DFT (r2SCAN) predicts that the neutral Ca vacancy (V_Ca) in orthorhombic InPdCa in Pnma (Ca-rich) has a ΔEf of 2.71 eV. r²SCAN+rVV10 predicts that the neutral Ag vacancy (V_Ag) in monoclinic SnHgAg₂Se₃S in Cm (Ag-rich) has a ΔEf of 0.48 eV. r²SCAN+rVV10 predicts that the neutral Zn vacancy (V_Zn) in tetragonal ZnMgSe₂ in P4̄m2 (Zn-rich) has a ΔEf of 4.27 eV. DFT (r2SCAN) gives the neutral Se vacancy (V_Se) in orthorhombic Cu₂GeTe₂Se in Imm2 (Se-rich) a ΔEf of 1.75 eV. DFT (r2SCAN) gives a neutral O vacancy in K(HF)(H2PO4) in P21/c (O-rich) a ΔEf of 3.55 eV. r²SCAN+rVV10 predicts that the neutral Cd vacancy (V_Cd) in tetragonal CdMg₃Se₄ in I4̄2m (Cd-rich) has a ΔEf of 4.45 eV. DFT (r2SCAN) predicts that the neutral Sn vacancy (V_Sn) in cubic SnGaPt in F4̄3m (Sn-rich) has a ΔEf of 1.82 eV. r²SCAN+rVV10 gives the neutral Se vacancy (V_Se) in monoclinic HgAg₂SiTeSe₃ in Cm (Se-rich) a ΔEf of 1.69 eV.